First-principles data

AM05 run on monoclinic Cd2Ge2PBiAs2 (C2, #5) (remark: doubtful: it includes the strain energy of another functional's geometry) finished: enthalpy of mixing ΔH_mix from the C2 end members Cd2Ge2PAs3 and Cd2Ge2PBi3 = 12.73 meV per atom